Simulation summary

According to PBE, the (100) surface of orthorhombic NiSi (Pmmn) (9.0 Å thick film) has a work function of 4.77 eV. In experiments on NiSi (Pnma), the work function is 4.84 eV.
According to TPSS, an Ag substitutional on Si in stishovite (SiO₂) (1 out of 8) (remark: doubtful) has a net spin moment of the cell of 0.500 μB and a largest spin moment on one atom of 0.200 μB.
At the r2SCAN level, the (111) surface of Cs₂SnI₆ double perovskite (7.0 Å thick film) (remark: doubtful: it includes the strain energy of another functional's geometry) shows a surface energy of 0.06 J/m².
At the PBEsol level, the (001) surface of C54 TiSi₂ (6.4 Å thick film) shows a mean distance to the nearest neighbour of 2.530 Å, a distance between the film's outermost nuclei of 4.303 Å and a shortest distance between two atoms of 2.513 Å.
At the PBE level, orthorhombic ordered Hf₀.₂₅Zr₀.₇₅Al₃ (Amm2) shows an energy of formation of -0.47 eV per atom.
At the r2SCAN level, a film, in (010) orientation, of PtGe (film thickness ~7 Å) shows a work function of 4.84 eV.
According to PBEsol, the (001) surface of A15 Ta (5.9 Å thick film) has a mean distance to the nearest neighbour of 2.602 Å, a distance between the film's outermost nuclei of 5.068 Å and a shortest distance between two atoms of 2.534 Å.
At the r2SCAN+rVV10 level, a N substitutional on S in tetragonal Li₅CuO₂S (P4/mmm) (1 out of 4) shows a largest spin moment on one atom of 0.549 μB.
According to PBE, the (0001) surface of trigonal Te (P3₁21) (6.0 Å thick film) (remark: doubtful: it includes the strain energy of another functional's geometry) has a surface energy of 0.11 J/m².
At the PBEsol level, tetragonal ordered AlP₀.₅As₀.₅ (P-4m2) shows a lattice constant a of 3.944 Å and a lattice constant c of 16.71 Å.
According to PET-OMAD-S (machine-learned potential), monoclinic Sb₂InGaSe₄Te₂ (Cm) (remark: doubtful: it includes the strain energy of another functional's geometry) has an energy of mixing from SbGaSe2Te and SbInSe2Te in the Cm structure of -2.953 meV/atom.
At the optB88-vdW level, a Ga substitutional on Sn in rhombohedral CdSnAs₂ (R-3m) (1 out of 7) (remark: doubtful: it includes the strain energy of another functional's geometry) shows a substitution energy of 0.08 eV.